Calculated properties

According to r2SCAN meta-GGA, silicon incorporated on the gallium sublattice complexed with lithium incorporated on the gallium sublattice in β-gallium(III) oxide [C2/m] (charge +1, at a 4-fold site of Ga, C1 symmetry, local vibrational mode: the 2nd highest of 3, mainly a stretch of O-Si) (remark: may lie within the host's longitudinal optical band) has a share of the mode's kinetic energy (on an O 1.66 Å from the defect's Si) of 0.43, a share of the mode's kinetic energy (on the defect's Si) of 0.32 and a share of the mode's kinetic energy (on an O 1.68 Å from the defect's Si) of 0.07. At the HSE06 at r2SCAN's lattice level, an aluminum monovacancy complexed with silicon incorporated on the aluminum sublattice in aluminum nitride (charge -2, C1 symmetry, local vibrational mode: the only one, mainly a stretch of N-Si) shows a harmonic wavenumber of 995 cm-1.